Computed values

Q: What does DFT (r2SCAN) give for the (010) surface of W2MoCrN4 in Cm (7.1 Å film)?
A: The magnetic moment is 0.23 μB per atom.

Task: estimate the LDA (VWN) result for Mo3Fe2CoB3 in Amm2.
Answer: magnetic moment 0.26 μB per atom

Q: What does PBEsol+U give for VNbO4 in Pmma?
A: The magnetic moment is 0.33 μB per atom.

Q: What does PBE+D3(BJ) give for a 2D sheet of CeTe3 (cerium tritelluride) in Cmcm (1-layer)?
A: The magnetic moment is 0.19 μB per atom.

Q: What does PBE+D3(BJ) give for a sheet of WV2MoO10 in P-4 (1 layer)?
A: The magnetic moment is 0.14 μB per atom.

Q: What does DFT (LDA) give for the (110) surface of inverse Heusler Mn2CoSi in F-43m (4.0 Å film)?
A: The magnetic moment is 2.06 μB per atom.

Task: estimate the DFT (r2SCAN) result for a (0 0 1) slab of CoCrSi2 in P2_1 (9.0 Å thick layer).
Answer: magnetic moment 0.49 μB per atom

Task: estimate the DFT-PBEsol result for MnZnSe2 in P3m1.
Answer: magnetic moment 1.25 μB per atom